Calculated properties

With r2SCAN+U, we obtain for CrWF₆ [R3̄, rhombohedral] (T/K = 300) a wavenumber below which vibrational modes carry 50% of the heat current of 53 cm-1 and a wavenumber below which vibrational modes carry 90% of the heat current of 126 cm-1.
Calculations on Ba₄GaSbO₈ [Cmmm, orthorhombic] (T/K = 600) with DFT-r2SCAN yield a wavenumber below which vibrational modes carry 50% of the heat current of 53 cm-1 and a wavenumber below which vibrational modes carry 90% of the heat current of 294 cm-1.